bare (111) facet of bixbyite-structured Sc2O3, reaction Sc(CH3COO)2* + CH3COOH(g) → Sc(CH3COO)3* + H* (on O) at a top Sc atom (originally bonded to 5 O), in-plane supercell area: 1.67 nm2; r2SCAN+rVV10 (remark: not checked against measurements; a state may be metastable); reaction energy of ligand uptake: -1.97 eV